alpha-quartz silicon dioxide, aluminum-carbon pair (Al_Si–C_Si), charge +1, spin 1, about C1 symmetry, nucleus: O with 1 Si at 1.66 Å, with the most spin by PBEsol on HSE06 geometries => isotropic ¹⁷O hyperfine coupling a -10.6 MHz, axial ¹⁷O hyperfine coupling b (A∥ = a + 2b) -58.2 MHz, quadrupole coupling eQVzz/h of ¹⁷O -13.3 MHz, net spin on the atom (in its Voronoi cell) 0.845 electrons
m-hafnium dioxide, chromium-for-hafnium substitution, charge 0, spin 1, about C1 symmetry, nucleus: O with 1 Cr at 1.80 Å and 2 Hf at 2.14 to 2.18 Å, 1.8 Å from the atom with the most spin by r²SCAN on HSE06 geometries (remark: in a test radical the isotropic part was over 25% off the all-electron value) => isotropic ¹⁷O hyperfine coupling a 4.87 MHz, axial ¹⁷O hyperfine coupling b (A∥ = a + 2b) -6.27 MHz